HfZr<sub>2</sub>N<sub>3</sub> (Immm), (001) facet, film 14.4 angstroms in thickness; PBEsol; work function 2.95 eV
Sn2S3Se (Pmc21); revPBE+D3(BJ); calculated band gap 0.41 eV
HfSnS4 (Imma), Sb substituting for Sn, 1 in 4; PET-OMat-S (machine-learned potential); substitution energy 0.57 eV
CsOs<sub>2</sub>O<sub>6</sub> (I4<sub>1</sub>/amd); PBE; density of states within about 0.4 eV of the Fermi level 0.649 states/eV per atom
W2Mo2S5Se3 (Cm), Cr substituting for Mo (next to 5 S and 1 Se), 1 in 4; revTPSS (remark: doubtful: it includes the strain energy of another functional's geometry); substitution energy 0.93 eV
BiSbSe<sub>3</sub> (R3m), two-dimensional crystal, N = 2 layers; PBE+D3(BJ) (remark: doubtful); ionization potential 5.40 eV
Sb2SSeTe (R3m); MACE-MPA-0+D3(BJ) (machine-learned potential); shear modulus (Hill average) 18.70 GPa; Young's modulus (Hill average) 49.17 GPa; elastic constant C11 75.23 GPa; elastic constant C12 30.04 GPa; elastic constant C13 34.15 GPa; elastic constant C33 54.60 GPa
Ru2NiSi6 (Immm); PBEsol; density of states within about 0.2 eV of the Fermi level 0.364 states/eV per atom